We ran r2SCAN on Ge3Te4 (Fd-3m) and found that its magnetic moment per atom is 0.0 Bohr magnetons per atom.
When Sc2IrIn intermetallic (Fm-3m) (spin-orbit: if heavy) is calculated with Eliashberg theory (on r2SCAN's linear response, with PBEsol's spin-orbit correction), the r2SCAN-based isotropic Migdal–Eliashberg critical temperature corrected for spin-orbit interaction where applicable is 0.8 K, the anisotropic Eliashberg Tc (r2SCAN, with any spin-orbit correction) is 0.8 K, the r2SCAN e-ph coupling parameter λ (incl. SOC correction, if any) is 0.53, the logarithmic moment ω_log of the Eliashberg spectral function at the r2SCAN level, after any spin-orbit correction is 7.9 meV, the r2SCAN electronic specific heat coefficient γ, including any spin-orbit correction is 6.62 mJ/(mol K²) and the clean-limit London penetration depth (r2SCAN, with any spin-orbit correction) is 70 nm.
We ran r2SCAN on the ruthenium niobium oxide RuNbO4 (I4_1md) and found that its ΔEf is -2.1 eV per atom.
We ran r2SCAN on CdPo (F-43m) and found that its thermal-conductivity-weighted median phonon mean free path at 300 K from r2SCAN BTE calculations is 153.9 nm and its four-phonon contribution to the total scattering rate of heat-carrying phonons at 300 K (BTE, r2SCAN) is 61.0 %.
When BaS3 (P-421m) is calculated with r2SCAN, the ρ_calc is 3.85 g cm⁻³, the formation energy ΔEcp relative to the most competing phases is -27 meV per atom and the E_coh is 3.99 eV per atom. Measurements on it find a density of 3.94 g/cm³ (single crystal, X-ray density, X-ray diffraction).
We ran r2SCAN on ordered In0.5GaAl0.5O3 (Cm) and found that its cell volume per atom is 11 Å3/atom.
We ran r2SCAN+rVV10, with independent particles on MgRhBi intermetallic (F-43m) and found that its film k at 193 nm is 2.06, its refractive index n of the film at 193 nm is 2.13 and its layer thickness d (OD = 3, λ = 193 nm) is 51 nm.
We ran r2SCAN, for the best-conducting or the mean polarisation on Hf2CS MAX phase (remark: above a zero of ε1 at 0.84 eV that is too damped to count) and found that its lowest plasmon energy (best-conducting or mean polarization) is 21.56 eV.
We ran DD-r2SCANH with spin-orbit coupling on the strontium indium tin sulfide Sr2In2SnS7 (P2_1/m) and found that its offset of the lowest direct gap above the band gap computed with DD-r²SCANH is 0.05 eV.
When Al2Ge2O7 (C2/c) is calculated with r2SCAN+rVV10, the lattice thermal conductivity along the most conductive direction at 300 K (BTE, r2SCAN) is 12.00 W/(m K).
We ran r2SCAN+rVV10 on the (112) surface of hafnium aluminum silicide Hf4AlSi (I422) and found that its surface formation energy is 2.4 J/m2.
We ran r2SCAN on BaMn2P2 (I4/mmm) and found that its thermal-conductivity-weighted median phonon mean free path at 300 K from r2SCAN BTE calculations is 22.8 nm and its four-phonon contribution to the total scattering rate of heat-carrying phonons at 300 K (BTE, r2SCAN) is 10.7 %.